Relaxed structures from a DFT study of these cases:
- tricarbonyl(trimethylenemethane)ruthenium adsorbed on a full inhibitor layer of aniline (bound by aniline → C6H6N* + ½ H2; 3.4 per nm²) on bare WC(0001), ending in W
- the reaction [C6H6N]* + Ru(tmm)(CO)3 → [C6H6N]Ru(tmm)(CO)2* + CO (Ru(tmm)(CO)3 = tricarbonyl(trimethylenemethane)ruthenium) at a full inhibitor layer of aniline (bound by aniline → C6H6N* + ½ H2; 3.4 per nm²) on bare WC(0001), ending in W
- the reaction Ru(tmm)(CO)3 → C7H5O3Ru* + H* (by C-H scission; Ru(tmm)(CO)3 = tricarbonyl(trimethylenemethane)ruthenium) at a full inhibitor layer of aniline (bound by aniline → C6H6N* + ½ H2; 3.4 per nm²) on bare WC(0001), ending in W
- the reaction Ru(tmm)(CO)3 → Ru(tmm)(CO)2* + CO* (Ru(tmm)(CO)3 = tricarbonyl(trimethylenemethane)ruthenium) at a full inhibitor layer of aniline (bound by aniline → C6H6N* + ½ H2; 3.4 per nm²) on bare WC(0001), ending in W
- tricarbonyl(trimethylenemethane)ruthenium adsorbed on a full inhibitor layer of aniline (bound by aniline → C6H6N* + ½ H2; 3.4 per nm²), less one molecule per cell, on bare WC(0001), ending in W
- the reaction Ru(tmm)(CO)3 → C7H5O3Ru* + H* (by C-H scission; Ru(tmm)(CO)3 = tricarbonyl(trimethylenemethane)ruthenium) at a full inhibitor layer of aniline (bound by aniline → C6H6N* + ½ H2; 3.4 per nm²), less one molecule per cell, on bare WC(0001), ending in W
- the reaction Ru(tmm)(CO)3 → Ru(tmm)(CO)2* + CO* (Ru(tmm)(CO)3 = tricarbonyl(trimethylenemethane)ruthenium) at a full inhibitor layer of aniline (bound by aniline → C6H6N* + ½ H2; 3.4 per nm²), less one molecule per cell, on bare WC(0001), ending in W
- the reaction [C6H6N]* + Ru(tmm)(CO)3 → [C6H6N]Ru(tmm)(CO)2* + CO (Ru(tmm)(CO)3 = tricarbonyl(trimethylenemethane)ruthenium) at a full inhibitor layer of aniline (bound by aniline → C6H6N* + ½ H2; 3.4 per nm²), less one molecule per cell, on bare WC(0001), ending in W

They can include metastable forms and reference structures, such as a clean host or a free molecule. Learned potentials proposed many of the starting structures, and made any amorphous part.

A slab (C61H24N3O3RuW48), relaxed in r2SCAN+rVV10 with the first 36 atoms held:
140
Lattice="10.0706 0 0 -5.0353 8.7213 0 0 0 30" pbc="T T F"
W 0 0 6
W 5.035 0 6
W 2.518 1.454 6
W 7.553 1.454 6
W 0 2.907 6
W 5.035 2.907 6
W -2.518 4.361 6
W 2.518 4.361 6
W 0 5.814 6
W 5.035 5.814 6
W -2.518 7.268 6
W 2.518 7.268 6
C 1.679 0 7.416
C 6.714 0 7.416
C -0.839 1.454 7.416
C 4.196 1.454 7.416
C 1.679 2.907 7.416
C 6.714 2.907 7.416
C -0.839 4.361 7.416
C 4.196 4.361 7.416
C -3.357 5.814 7.416
C 1.679 5.814 7.416
C -0.839 7.268 7.416
C 4.196 7.268 7.416
W 0 0 8.833
W 5.035 0 8.833
W 2.518 1.454 8.833
W 7.553 1.454 8.833
W 0 2.907 8.833
W 5.035 2.907 8.833
W -2.518 4.361 8.833
W 2.518 4.361 8.833
W 0 5.814 8.833
W 5.035 5.814 8.833
W -2.518 7.268 8.833
W 2.518 7.268 8.833
C 1.68 2.908 10.248
C 1.679 0.001 10.251
C 6.716 0.001 10.263
C 9.225 1.449 10.25
C 4.199 1.454 10.254
C 6.715 2.907 10.259
C -0.844 4.365 10.252
C 4.2 4.36 10.254
C -3.355 5.811 10.263
C 1.681 5.819 10.253
C -0.839 7.272 10.252
C 4.194 7.265 10.257
W -0.004 2.904 11.644
W 5.039 0.002 11.671
W 2.521 1.456 11.659
W 7.55 1.451 11.681
W 5.038 2.905 11.67
W 2.523 4.365 11.654
W 7.548 4.359 11.684
W 0.004 5.822 11.661
W 5.036 5.81 11.674
W -2.511 7.27 11.672
W 2.52 7.271 11.677
W 5.028 8.719 11.663
C 1.663 0.01 13.082
C 9.225 1.429 13.092
C 4.199 1.473 13.114
C 1.673 2.911 13.067
C 6.708 2.899 13.137
C 4.183 4.345 13.099
C -0.842 4.361 13.074
C -3.336 5.822 13.149
C 1.693 5.827 13.107
C -0.823 7.268 13.088
C 4.178 7.264 13.114
C 1.681 8.71 13.148
W 2.51 1.459 14.438
W 0.004 2.887 14.448
W 5.014 8.693 14.44
W 4.967 0.027 14.488
W 7.57 1.451 14.498
W 5.026 2.956 14.505
W -2.487 4.31 14.542
W 2.494 4.337 14.484
W 0.017 5.779 14.472
W 5.041 5.761 14.45
W -2.509 7.407 14.474
W 2.526 7.241 14.558
C -0.701 4.298 16.07
C 6.466 0.39 16.175
C 6.346 5.382 16.212
C -3.641 6.844 16.207
C 1.415 2.982 16.341
H -2.665 4.852 16.352
H -0.568 8.147 16.355
C -0.059 3.012 16.522
C 1.465 5.427 16.496
H 8.476 1.117 16.593
C 2.204 4.194 16.615
C 0.006 5.544 16.556
H 1.905 2.049 16.699
N 2.269 6.606 16.722
C 5.265 0.059 16.842
N 5.23 3.316 16.823
C 7.465 0.979 16.99
H 6.08 2.8 17.064
C 5.417 4.717 17.096
H 3.157 6.366 17.163
H -0.513 2.394 17.284
H -0.438 6.214 17.287
H 1.787 7.269 17.323
C -4.289 7.511 17.308
H 4.48 2.921 17.385
H 2.992 4.172 17.354
H -4.206 8.595 17.398
H -1.981 8.475 18.103
C 5.016 0.318 18.189
C 4.89 5.402 18.164
C 5.109 6.806 18.286
C 7.249 1.201 18.353
H -2.221 3.847 18.7
H -1.93 5.662 18.755
N -1.221 8.637 18.753
H 4.294 4.888 18.912
C 6.047 0.873 18.968
H 8.073 1.575 18.951
H 4.675 7.329 19.131
C -1.998 4.725 19.293
H 3.519 0.424 19.571
O 0.985 1.909 19.556
O 1.69 6.416 19.638
H 5.923 0.966 20.041
C 0.487 2.852 19.982
C 0.93 5.654 20.03
C -2.372 4.762 20.67
H 7.524 2.607 20.842
Ru -0.318 4.403 20.756
H -1.788 6.836 20.867
C 7.783 3.516 21.368
C -1.874 5.891 21.391
H 7.627 3.508 22.439
C 0.532 4.235 22.459
H -2.025 5.938 22.463
O 1.003 4.142 23.498

A slab (C61H24N3O3RuW48), relaxed in r2SCAN+rVV10 with the first 36 atoms held:
140
Lattice="10.0706 0 0 -5.0353 8.7213 0 0 0 30" pbc="T T F"
W 0 0 6
W 5.035 0 6
W 2.518 1.454 6
W 7.553 1.454 6
W 0 2.907 6
W 5.035 2.907 6
W -2.518 4.361 6
W 2.518 4.361 6
W 0 5.814 6
W 5.035 5.814 6
W -2.518 7.268 6
W 2.518 7.268 6
C 1.679 0 7.416
C 6.714 0 7.416
C -0.839 1.454 7.416
C 4.196 1.454 7.416
C 1.679 2.907 7.416
C 6.714 2.907 7.416
C -0.839 4.361 7.416
C 4.196 4.361 7.416
C -3.357 5.814 7.416
C 1.679 5.814 7.416
C -0.839 7.268 7.416
C 4.196 7.268 7.416
W 0 0 8.833
W 5.035 0 8.833
W 2.518 1.454 8.833
W 7.553 1.454 8.833
W 0 2.907 8.833
W 5.035 2.907 8.833
W -2.518 4.361 8.833
W 2.518 4.361 8.833
W 0 5.814 8.833
W 5.035 5.814 8.833
W -2.518 7.268 8.833
W 2.518 7.268 8.833
C 9.225 1.449 10.25
C 1.68 2.908 10.248
C 1.679 0 10.251
C 6.716 0 10.262
C 4.199 1.455 10.254
C 6.715 2.908 10.259
C -0.843 4.365 10.253
C 4.2 4.361 10.254
C 1.681 5.819 10.253
C 6.715 5.811 10.263
C -0.839 7.272 10.251
C 4.194 7.264 10.257
W -0.003 2.904 11.644
W 5.039 0.001 11.669
W 2.521 1.456 11.659
W 7.551 1.451 11.679
W 5.038 2.905 11.67
W 2.523 4.365 11.655
W 7.548 4.359 11.684
W 0.004 5.821 11.661
W 5.036 5.81 11.675
W -2.511 7.269 11.672
W 2.519 7.271 11.679
W 5.028 8.719 11.662
C 1.663 0.01 13.081
C 9.226 1.429 13.09
C 4.2 1.472 13.112
C 1.676 2.911 13.068
C 6.709 2.898 13.134
C 4.183 4.346 13.099
C -0.842 4.362 13.075
C 1.691 5.827 13.112
C -0.824 7.268 13.086
C 4.176 7.264 13.116
C 1.68 8.711 13.146
C -3.337 5.822 13.15
W 2.511 1.457 14.44
W 0.004 2.886 14.446
W 5.016 8.694 14.436
W 4.972 0.025 14.483
W 7.574 1.454 14.492
W 5.025 2.954 14.502
W -2.487 4.307 14.542
W 2.495 4.337 14.484
W 0.014 5.779 14.473
W 5.04 5.763 14.454
W -2.51 7.404 14.475
W 2.523 7.247 14.567
C -0.705 4.293 16.073
C 6.514 0.335 16.157
C 6.349 5.372 16.212
C -3.634 6.834 16.213
H -0.543 8.125 16.326
C 1.403 2.966 16.353
H -2.66 4.839 16.352
C -0.069 3.006 16.525
C 1.464 5.41 16.505
H 8.53 1.001 16.631
C 2.197 4.175 16.618
C 0.006 5.536 16.558
H 1.889 2.034 16.715
N 2.273 6.584 16.731
C 5.28 0.065 16.799
N 5.232 3.303 16.819
C 7.506 0.916 16.993
H 6.086 2.79 17.051
C 5.419 4.704 17.093
H 3.165 6.337 17.16
H -0.539 2.376 17.265
H -0.436 6.212 17.285
H 1.8 7.243 17.342
C -4.276 7.495 17.321
H 4.485 2.904 17.381
H 2.991 4.149 17.352
H -4.191 8.579 17.417
H -1.99 8.437 18.04
C 4.985 0.405 18.119
C 4.894 5.385 18.166
C 7.255 1.168 18.348
C 5.119 6.787 18.295
N 3.701 0.257 18.588
H 7.813 3.792 18.702
H -1.961 5.604 18.723
C 6.019 0.916 18.927
H 4.298 4.867 18.911
H 8.078 1.509 18.967
H 4.686 7.308 19.142
C -2.034 4.679 19.282
H 3.548 0.239 19.582
O 0.829 1.806 19.603
O 1.673 6.348 19.643
H 5.854 1.067 19.988
C 0.39 2.783 20.014
C 0.903 5.594 20.033
C -2.419 4.741 20.654
Ru -0.369 4.371 20.764
H -1.84 6.817 20.831
H 7.467 2.59 20.859
C 7.723 3.507 21.373
C -1.92 5.878 21.364
H 7.556 3.516 22.443
H -2.082 5.944 22.433
C 0.475 4.207 22.47
O 0.94 4.117 23.512

A slab (C61H24N3O3RuW48), relaxed in r2SCAN+rVV10 with the first 36 atoms held:
140
Lattice="10.0706 0 0 -5.0353 8.7213 0 0 0 30" pbc="T T F"
W 0 0 6
W 5.035 0 6
W 2.518 1.454 6
W 7.553 1.454 6
W 0 2.907 6
W 5.035 2.907 6
W -2.518 4.361 6
W 2.518 4.361 6
W 0 5.814 6
W 5.035 5.814 6
W -2.518 7.268 6
W 2.518 7.268 6
C 1.679 0 7.416
C 6.714 0 7.416
C -0.839 1.454 7.416
C 4.196 1.454 7.416
C 1.679 2.907 7.416
C 6.714 2.907 7.416
C -0.839 4.361 7.416
C 4.196 4.361 7.416
C -3.357 5.814 7.416
C 1.679 5.814 7.416
C -0.839 7.268 7.416
C 4.196 7.268 7.416
W 0 0 8.833
W 5.035 0 8.833
W 2.518 1.454 8.833
W 7.553 1.454 8.833
W 0 2.907 8.833
W 5.035 2.907 8.833
W -2.518 4.361 8.833
W 2.518 4.361 8.833
W 0 5.814 8.833
W 5.035 5.814 8.833
W -2.518 7.268 8.833
W 2.518 7.268 8.833
C 1.68 0.001 10.259
C 6.715 0.003 10.263
C 9.223 1.445 10.256
C 4.198 1.456 10.262
C 1.678 2.907 10.251
C 6.713 2.909 10.267
C -0.841 4.362 10.254
C 4.203 4.361 10.259
C -3.354 5.812 10.264
C 1.68 5.814 10.252
C -0.842 7.273 10.255
C 4.193 7.268 10.259
W -0.004 2.901 11.646
W 5.036 0.002 11.675
W 10.059 0.002 11.669
W 7.55 1.448 11.681
W 2.52 1.453 11.666
W 5.042 2.912 11.677
W 2.525 4.363 11.65
W 7.55 4.357 11.683
W 0.004 5.819 11.654
W 5.035 5.816 11.672
W -2.514 7.269 11.674
W 2.518 7.277 11.666
C 9.215 1.421 13.111
C 4.208 1.463 13.118
C 1.675 2.911 13.062
C 6.7 2.91 13.148
C -0.819 4.358 13.065
C 4.198 4.351 13.12
C -3.334 5.805 13.112
C 1.698 5.816 13.09
C -0.826 7.262 13.098
C 4.156 7.298 13.092
C -3.383 8.717 13.113
C 1.675 8.704 13.144
W 2.525 1.447 14.432
W 0.003 2.886 14.444
W 5.034 5.88 14.435
W 4.957 0.029 14.48
W 7.55 1.412 14.509
W 5.017 2.952 14.548
W 2.492 4.322 14.472
W 0.039 5.786 14.468
W 2.541 7.208 14.516
W -2.497 7.278 14.456
W -2.413 4.356 14.561
W 5.011 8.698 14.58
H 1.867 0.019 15.51
H 6.975 2.885 15.476
C 5.85 4.726 15.995
C -3.31 5.85 16.003
C -0.694 4.328 16.059
C 6.418 0.377 16.234
H 8.335 1.492 16.344
C 1.43 3.023 16.329
C 1.513 5.45 16.425
C -0.039 3.063 16.502
C 0.05 5.558 16.537
C 2.244 4.218 16.586
H 1.881 2.091 16.702
N 2.364 6.59 16.702
H -0.341 7.87 16.716
C 4.901 8.588 16.746
C 7.363 1.213 16.845
N 4.823 2.829 16.82
H 3.833 2.901 17.022
H 3.865 8.37 16.996
H 3.252 6.283 17.093
C 0.396 8.572 17.105
C 5.539 4.018 17.174
H 5.164 2.006 17.308
H -0.472 2.419 17.254
C -2.854 6.212 17.314
H 1.922 7.245 17.342
H 2.955 4.247 17.407
H -0.355 6.113 17.372
H -2.176 7.049 17.393
H 2.567 0.681 17.647
C -4.492 8.552 17.984
C 7.296 1.589 18.176
C 1.883 0.25 18.373
C 5.996 4.407 18.395
C 6.857 5.534 18.444
C 5.496 0.039 18.509
H 8 2.316 18.553
C 6.395 0.974 19.033
H -1 7.409 18.983
H -2.656 8.275 19.034
H 3.83 7.998 19.201
C 4.909 8.147 19.231
H 5.756 3.85 19.293
H -2.813 5.836 19.406
N -0.252 7.961 19.362
C 1.237 3.236 19.493
Ru 0.573 1.429 19.646
O 1.613 4.321 19.563
H 5.422 7.392 19.822
H 6.433 1.156 20.1
H -0.41 8.295 20.299
C -0.93 2.05 20.657
C 1.623 0.914 21.088
O 8.286 2.409 21.339
O 2.333 0.561 21.924

A slab (C61H24N3O3RuW48), relaxed in r2SCAN+rVV10 with the first 36 atoms held:
140
Lattice="10.0706 0 0 -5.0353 8.7213 0 0 0 30" pbc="T T F"
W 0 0 6
W 5.035 0 6
W 2.518 1.454 6
W 7.553 1.454 6
W 0 2.907 6
W 5.035 2.907 6
W -2.518 4.361 6
W 2.518 4.361 6
W 0 5.814 6
W 5.035 5.814 6
W -2.518 7.268 6
W 2.518 7.268 6
C 1.679 0 7.416
C 6.714 0 7.416
C -0.839 1.454 7.416
C 4.196 1.454 7.416
C 1.679 2.907 7.416
C 6.714 2.907 7.416
C -0.839 4.361 7.416
C 4.196 4.361 7.416
C -3.357 5.814 7.416
C 1.679 5.814 7.416
C -0.839 7.268 7.416
C 4.196 7.268 7.416
W 0 0 8.833
W 5.035 0 8.833
W 2.518 1.454 8.833
W 7.553 1.454 8.833
W 0 2.907 8.833
W 5.035 2.907 8.833
W -2.518 4.361 8.833
W 2.518 4.361 8.833
W 0 5.814 8.833
W 5.035 5.814 8.833
W -2.518 7.268 8.833
W 2.518 7.268 8.833
C 1.68 2.908 10.248
C 1.678 0.001 10.251
C 6.715 0.001 10.263
C 9.225 1.448 10.25
C 4.199 1.454 10.254
C 6.715 2.907 10.26
C -0.844 4.365 10.252
C 4.201 4.36 10.253
C -3.355 5.811 10.263
C 1.681 5.819 10.252
C -0.839 7.272 10.252
C 4.194 7.265 10.257
W -0.005 2.904 11.644
W 5.04 0.002 11.673
W 2.521 1.456 11.658
W 7.55 1.45 11.681
W 5.039 2.905 11.671
W 2.522 4.365 11.652
W 7.548 4.359 11.684
W 0.004 5.821 11.661
W 5.037 5.81 11.673
W -2.51 7.27 11.671
W 2.52 7.271 11.677
W 5.027 8.719 11.664
C 1.662 0.012 13.082
C 9.223 1.427 13.094
C 4.2 1.474 13.113
C 1.673 2.911 13.063
C 6.708 2.9 13.139
C 4.184 4.345 13.097
C -0.845 4.362 13.075
C -3.335 5.822 13.147
C 1.693 5.827 13.104
C -0.822 7.267 13.087
C 4.179 7.264 13.114
C 1.682 8.709 13.149
W 2.513 1.461 14.437
W 0.005 2.886 14.446
W 5.041 5.759 14.446
W 5.014 8.689 14.446
W 4.963 0.029 14.49
W 7.566 1.448 14.501
W 5.026 2.959 14.508
W -2.487 4.312 14.542
W 2.493 4.339 14.482
W 0.016 5.78 14.475
W -2.503 7.415 14.471
W 2.525 7.237 14.554
C -0.698 4.284 16.062
C 6.429 0.452 16.188
C 6.343 5.406 16.206
C -3.643 6.869 16.195
C 1.438 2.989 16.308
H -2.676 4.869 16.355
H -0.543 8.129 16.441
H 8.415 1.307 16.514
C -0.039 3.002 16.515
C 1.458 5.434 16.484
C 2.213 4.209 16.602
C -0.003 5.535 16.554
H 1.942 2.057 16.659
N 2.251 6.622 16.716
N 5.211 3.348 16.816
C 5.277 0.053 16.91
C 7.422 1.106 16.953
H 6.058 2.842 17.091
C 5.394 4.752 17.074
H 3.132 6.388 17.175
H -0.46 2.401 17.311
H -0.447 6.153 17.33
H 1.754 7.281 17.309
C -4.321 7.548 17.271
H 4.455 2.964 17.379
H 2.986 4.195 17.356
H -4.231 8.634 17.352
C 4.843 5.446 18.126
C 5.044 6.852 18.231
C 5.111 0.304 18.266
C 7.246 1.387 18.311
H -1.751 8.137 18.273
H -2.529 5.653 18.668
H 8.037 1.887 18.859
H 4.242 4.94 18.872
N -1.071 8.493 18.944
C 6.101 0.974 18.988
H -1.256 4.41 19.137
H 4.57 7.377 19.054
C 2.12 2.572 19.437
C -1.853 5.268 19.424
H 3.502 0.505 19.474
O 1.06 2.857 19.687
O 2.088 5.954 19.718
C 1.03 6.357 19.963
H 6.011 1.103 20.059
H -3.543 7.101 20.39
Ru -0.69 6.875 20.481
C -2.178 5.472 20.799
C -2.842 6.697 21.112
H -0.507 4.264 21.492
C -1.121 5.128 21.714
C -0.113 8.029 21.853
H -3.029 6.937 22.152
O 0.231 8.676 22.742
H -1.257 5.346 22.766

A slab (C60H24N3O2RuW48), relaxed in r2SCAN+rVV10 with the first 36 atoms held:
138
Lattice="10.0706 0 0 -5.0353 8.7213 0 0 0 30" pbc="T T F"
W 0 0 6
W 5.035 0 6
W 2.518 1.454 6
W 7.553 1.454 6
W 0 2.907 6
W 5.035 2.907 6
W -2.518 4.361 6
W 2.518 4.361 6
W 0 5.814 6
W 5.035 5.814 6
W -2.518 7.268 6
W 2.518 7.268 6
C 1.679 0 7.416
C 6.714 0 7.416
C -0.839 1.454 7.416
C 4.196 1.454 7.416
C 1.679 2.907 7.416
C 6.714 2.907 7.416
C -0.839 4.361 7.416
C 4.196 4.361 7.416
C -3.357 5.814 7.416
C 1.679 5.814 7.416
C -0.839 7.268 7.416
C 4.196 7.268 7.416
W 0 0 8.833
W 5.035 0 8.833
W 2.518 1.454 8.833
W 7.553 1.454 8.833
W 0 2.907 8.833
W 5.035 2.907 8.833
W -2.518 4.361 8.833
W 2.518 4.361 8.833
W 0 5.814 8.833
W 5.035 5.814 8.833
W -2.518 7.268 8.833
W 2.518 7.268 8.833
C 1.679 2.908 10.248
C 1.678 0.001 10.251
C 6.715 0.001 10.263
C 9.224 1.448 10.251
C 4.2 1.454 10.254
C 6.715 2.907 10.26
C -0.843 4.364 10.252
C 4.201 4.36 10.253
C -3.355 5.811 10.262
C 1.681 5.819 10.252
C -0.839 7.272 10.252
C 4.194 7.266 10.256
W -0.005 2.904 11.645
W 5.04 0.002 11.674
W 2.521 1.456 11.658
W 7.549 1.45 11.683
W 5.038 2.905 11.671
W 2.522 4.364 11.652
W 7.548 4.358 11.684
W 0.004 5.821 11.66
W 5.037 5.81 11.672
W -2.51 7.27 11.671
W 2.52 7.271 11.676
W 5.027 8.72 11.665
C 1.661 0.012 13.082
C 9.223 1.427 13.097
C 4.199 1.474 13.114
C 1.672 2.911 13.064
C 6.708 2.9 13.14
C 4.183 4.345 13.097
C -0.845 4.362 13.075
C -3.334 5.823 13.145
C 1.694 5.826 13.102
C -0.822 7.268 13.086
C 4.18 7.265 13.113
C 1.683 8.708 13.15
W 2.512 1.462 14.436
W 0.004 2.888 14.449
W 5.041 5.759 14.445
W 5.013 8.69 14.447
W 4.963 0.03 14.491
W 7.564 1.446 14.506
W 5.026 2.959 14.508
W -2.488 4.314 14.541
W 2.493 4.339 14.483
W 0.017 5.782 14.472
W -2.503 7.415 14.469
W 2.526 7.234 14.55
C -0.701 4.292 16.062
C 6.402 0.475 16.198
C 6.343 5.411 16.203
C -3.642 6.874 16.192
C 1.432 2.999 16.322
H -2.677 4.871 16.354
H -0.575 8.161 16.449
H 8.393 1.323 16.519
C -0.044 3.013 16.52
C 1.456 5.445 16.479
C -0.005 5.545 16.55
C 2.21 4.218 16.604
H 1.932 2.07 16.68
N 2.246 6.634 16.712
N 5.207 3.355 16.812
C 5.256 0.066 16.925
C 7.402 1.116 16.963
H 6.044 2.845 17.106
C 5.391 4.76 17.069
H 3.124 6.403 17.178
H -0.468 2.41 17.314
H -0.448 6.167 17.321
H 1.743 7.295 17.298
C -4.318 7.555 17.268
H -4.226 8.64 17.348
H 4.435 2.979 17.357
H 2.968 4.205 17.373
C 4.842 5.455 18.122
C 5.045 6.859 18.229
C 5.101 0.299 18.285
C 7.239 1.378 18.326
H -1.772 8.144 18.302
H -2.528 5.633 18.642
H 8.035 1.869 18.874
H 4.237 4.953 18.867
C 6.099 0.958 19.007
N -1.077 8.48 18.968
H -1.239 4.388 19.058
H 4.574 7.385 19.052
C -1.841 5.231 19.378
H 3.512 0.465 19.544
O 2.1 5.918 19.7
C 1.041 6.321 19.937
H 6.023 1.066 20.082
H -3.541 7.015 20.416
Ru -0.682 6.818 20.468
C -2.152 5.392 20.761
C -2.826 6.6 21.117
H -0.456 4.186 21.395
C -1.079 5.035 21.652
C -0.098 7.94 21.863
H -3.001 6.808 22.165
H -1.203 5.216 22.713
O 0.255 8.561 22.768

A slab (C55H18N2O3RuW48), relaxed in r2SCAN+rVV10 with the first 36 atoms held:
127
Lattice="10.0706 0 0 -5.0353 8.7213 0 0 0 30" pbc="T T F"
W 0 0 6
W 5.035 0 6
W 2.518 1.454 6
W 7.553 1.454 6
W 0 2.907 6
W 5.035 2.907 6
W -2.518 4.361 6
W 2.518 4.361 6
W 0 5.814 6
W 5.035 5.814 6
W -2.518 7.268 6
W 2.518 7.268 6
C 1.679 0 7.416
C 6.714 0 7.416
C -0.839 1.454 7.416
C 4.196 1.454 7.416
C 1.679 2.907 7.416
C 6.714 2.907 7.416
C -0.839 4.361 7.416
C 4.196 4.361 7.416
C -3.357 5.814 7.416
C 1.679 5.814 7.416
C -0.839 7.268 7.416
C 4.196 7.268 7.416
W 0 0 8.833
W 5.035 0 8.833
W 2.518 1.454 8.833
W 7.553 1.454 8.833
W 0 2.907 8.833
W 5.035 2.907 8.833
W -2.518 4.361 8.833
W 2.518 4.361 8.833
W 0 5.814 8.833
W 5.035 5.814 8.833
W -2.518 7.268 8.833
W 2.518 7.268 8.833
C 1.676 0.002 10.245
C 9.231 1.448 10.243
C 4.199 1.456 10.247
C 1.684 2.912 10.248
C -0.844 4.366 10.249
C -0.838 7.265 10.243
C 6.711 2.912 10.252
C 4.2 4.367 10.253
C 1.686 5.822 10.262
C 6.708 5.813 10.258
C 4.191 7.264 10.265
C 1.682 8.713 10.256
W -0.006 2.902 11.64
W 10.066 0.002 11.673
W 2.525 1.449 11.652
W 7.549 1.451 11.66
W 5.032 2.915 11.672
W 2.532 4.369 11.67
W 7.542 4.367 11.677
W 0.002 5.817 11.662
W 5.033 5.818 11.695
W -2.518 7.266 11.659
W 2.52 7.261 11.707
W 0 8.713 11.655
C 9.222 1.447 13.09
C 4.203 1.454 13.094
C 1.701 2.895 13.057
C 6.695 2.921 13.088
C -0.863 4.363 13.065
C 4.199 4.351 13.121
C -3.351 5.829 13.12
C -0.849 7.251 13.084
C -3.356 8.709 13.075
C 1.667 8.711 13.099
C 1.685 5.807 13.158
C 4.194 7.275 13.162
W 2.514 1.438 14.415
W 7.477 1.456 14.434
W 0.039 2.94 14.399
W 0.049 0.04 14.478
W 5.002 0.004 14.457
W 5.033 2.9 14.519
W 2.533 4.314 14.497
W -0.011 5.775 14.466
W -2.519 7.299 14.471
W -2.476 4.357 14.578
W 5.064 5.845 14.558
W 2.497 7.283 14.706
C -3.319 5.791 15.904
C 4.326 7.395 15.857
C 6.594 0.169 15.982
C -0.745 4.249 16
C 1.443 2.945 16.227
C 6.675 2.57 16.393
C -0.058 2.937 16.428
C 7.426 1.312 16.48
O -2.675 6.881 16.504
C 5.238 0.103 16.638
H 1.915 2.01 16.599
C 2.153 4.171 16.638
C -0.067 5.427 16.594
C 1.35 5.342 16.712
C 5.229 2.592 16.753
H 7.207 3.45 16.769
O 4.726 8.247 16.775
N 2.074 6.529 16.927
H -0.633 6.189 17.12
H 8.202 1.115 17.207
C 4.701 1.324 17.155
H 3.042 4.116 17.246
H -0.14 7.933 17.156
H -0.46 2.38 17.264
H 4.931 3.452 17.345
H 2.98 6.361 17.366
H 1.561 7.232 17.444
Ru 5.611 6.433 17.586
N 3.672 1.256 18.013
H -2.297 4.792 18.198
H 3.346 0.352 18.33
H 3.355 2.083 18.493
C 4.419 5.55 18.601
C 6.997 5.302 18.77
H -3.736 8.489 19.281
O 3.801 4.935 19.38
C -2.648 6.575 19.406
C -3.871 7.41 19.394
H 6.505 4.613 19.458
H -0.558 6.282 19.547
C -1.392 6.965 19.669
H -1.18 7.937 20.101
H 5.505 7.193 20.206

A slab (C55H18N2O3RuW48), relaxed in r2SCAN+rVV10 with the first 36 atoms held:
127
Lattice="10.0706 0 0 -5.0353 8.7213 0 0 0 30" pbc="T T F"
W 0 0 6
W 5.035 0 6
W 2.518 1.454 6
W 7.553 1.454 6
W 0 2.907 6
W 5.035 2.907 6
W -2.518 4.361 6
W 2.518 4.361 6
W 0 5.814 6
W 5.035 5.814 6
W -2.518 7.268 6
W 2.518 7.268 6
C 1.679 0 7.416
C 6.714 0 7.416
C -0.839 1.454 7.416
C 4.196 1.454 7.416
C 1.679 2.907 7.416
C 6.714 2.907 7.416
C -0.839 4.361 7.416
C 4.196 4.361 7.416
C -3.357 5.814 7.416
C 1.679 5.814 7.416
C -0.839 7.268 7.416
C 4.196 7.268 7.416
W 0 0 8.833
W 5.035 0 8.833
W 2.518 1.454 8.833
W 7.553 1.454 8.833
W 0 2.907 8.833
W 5.035 2.907 8.833
W -2.518 4.361 8.833
W 2.518 4.361 8.833
W 0 5.814 8.833
W 5.035 5.814 8.833
W -2.518 7.268 8.833
W 2.518 7.268 8.833
C 9.23 1.452 10.248
C 4.198 1.457 10.252
C 1.682 2.908 10.251
C 6.715 2.913 10.255
C -0.842 4.364 10.255
C 4.197 4.361 10.252
C -3.357 5.813 10.258
C 1.681 5.819 10.257
C -0.84 7.269 10.252
C 4.191 7.267 10.253
C -3.357 8.72 10.255
C 1.677 8.718 10.258
W 2.526 1.453 11.665
W 7.555 1.454 11.659
W 0 2.902 11.653
W 5.04 2.912 11.667
W 2.524 4.365 11.661
W 7.552 4.361 11.683
W -0.003 5.821 11.668
W 5.029 5.814 11.662
W -2.516 7.265 11.67
W 2.513 7.269 11.684
W -0.006 8.719 11.665
W 5.027 8.718 11.664
C -0.83 1.446 13.088
C 4.203 1.467 13.108
C 1.701 2.903 13.079
C 6.726 2.917 13.115
C 4.193 4.338 13.095
C -0.846 4.354 13.094
C -3.347 5.801 13.115
C 1.68 5.826 13.13
C -0.852 7.268 13.114
C 4.165 7.269 13.118
C -3.365 8.711 13.105
C 1.669 8.707 13.11
W 2.53 1.438 14.432
W 0.049 2.923 14.449
W 5.01 5.808 14.427
W 5.002 0.04 14.487
W 7.559 1.442 14.458
W 5.061 2.92 14.518
W 2.539 4.336 14.487
W 0.01 5.807 14.472
W -2.553 7.253 14.503
W 5.028 8.715 14.452
W -2.466 4.363 14.567
W 2.51 7.269 14.607
C 6.577 0.188 15.955
C -0.693 4.358 16.077
C 6.506 5.947 16.105
C -3.498 8.451 16.213
H 5.353 5.826 16.329
H -4.637 8.619 16.405
C 7.492 1.227 16.513
C 6.84 2.535 16.472
C 1.383 3.042 16.487
C -0.068 3.079 16.544
H 6.947 5.078 16.623
C 1.487 5.459 16.643
C 0.05 5.567 16.58
C 5.239 0.173 16.677
H 2.057 0.54 16.733
C 2.2 4.233 16.665
C 5.378 2.649 16.76
C -3.047 7.154 16.795
H 1.853 2.168 16.928
H 7.441 3.316 16.933
N 2.31 6.602 16.861
H 8.248 0.972 17.245
C 4.814 1.421 17.23
H -0.592 2.393 17.197
H -0.457 6.317 17.17
H 3.102 4.176 17.262
H 3.207 6.355 17.28
H -0.052 8.017 17.261
H 5.113 3.517 17.358
H 1.873 7.309 17.441
C -2.471 6.991 18.118
N 3.878 1.487 18.193
H -2.196 5.969 18.364
H -1.705 7.678 18.454
H 3.541 0.659 18.652
H 3.755 2.351 18.7
Ru 5.556 7.549 18.768
C 5.134 5.767 19.195
C 3.797 8.05 19.189
O 2.708 8.314 19.485
O 4.877 4.712 19.609
C 1.252 0.312 19.711
O 1.689 1.097 20.437
